Within r2SCAN, Fe4CoIn2 in R-3m is found to have a calculated bandgap of 0.00 eV. Within r2SCAN, Bi2O2S in Pnnm, no. 58 is found to have a mass per unit volume of 8.85 g cm⁻³, an E_compound − E_competing phases of -29 meV atom⁻¹ and a cohesive energy Ec of 3.66 eV atom⁻¹. Within r2SCAN, Pd3Au13 in Amm2, no. 38 is found to have a net magnetic moment μ of 0.00 μB/atom. The (101) surface plane of Zr24P8H in P2, no. 3 was studied in r2SCAN+rVV10, where its E_vac − EF equals 3.16 eV. Within HSE06, Bi2Ti4O11 in C2/c, no. 15 is found to have a calculated bandgap of 3.60 eV. In experiments on it, the optical gap is 3.24 eV (monoclinic, powder, UV-Vis diffuse reflectance). Within r2SCAN+rVV10, BiCoS in P213, no. 198 is found to have a net magnetic moment μ of 0.00 μB/atom. The (-221) surface plane of W11Al4 in P-1, no. 2 was studied in r2SCAN, where its surface energy per unit area equals 2.84 J m-2. LaIn8Ga16Al7O48 in C2 was studied in r2SCANh, where its net magnetic moment μ equals 0.00 μB/atom. Within r2SCAN+rVV10, Y3GaC3 in Pmma, no. 51 is found to have a cell volume per atom of 17.6 Å^3/atom. Ga2TeS2 in Cc, no. 9 was studied in r2SCAN, where its cell volume per atom equals 25.1 Å^3/atom. Sulfur in an interstitial position in Ti5TaC5 in C2/m, no. 12 was studied in r2SCAN, where its S binding energy (one added atom) equals 1.87 eV, its ΔV_rel(S_i) equals 9.0 Å³ and its S-induced change in net cell magnetic moment (one atom added) equals 0.00 μ_B. The (110) surface plane of CsCl-type YAl was studied in r2SCAN, where its surface energy per unit area equals 1.14 J m-2. Within r2SCAN, NaVF6 in C2/m is found to have a mass per unit volume of 2.51 g cm⁻³ and a cohesive energy Ec of 4.41 eV atom⁻¹. Ba3InN in Pm-3m, no. 221 was studied in r2SCAN, where its cell volume per atom equals 35.1 Å^3/atom. Ga2MoO6 in P42/mnm, no. 136 was studied in r2SCAN+U+rVV10, harmonic, where its lowest ω_opt(Γ) (r2SCAN+U, < 0 if imaginary) equals 45 cm^-1, its highest zone-centre mode frequency from r²SCAN+U, neglecting LO–TO splitting equals 850 cm^-1, its r2SCAN+U frequency of the lowest cell-doubling zone-boundary phonon (imaginary modes listed as negative) equals 38 cm^-1, its frequency of the most unstable phonon mode from r²SCAN+U (negative, or 0 if all modes are stable) equals 0 cm^-1, its maximum phonon frequency (r2SCAN+U) equals 853 cm^-1 and its average vibrational frequency from r2SCAN with a Hubbard U correction equals 387 cm^-1. The (001) surface plane of t-BaSnF4 was studied in r2SCAN+rVV10, where its E_vac − E_CBM (semilocal DFT) equals 2.24 eV and its VBM depth below vacuum (semi-local functional) equals 6.15 eV.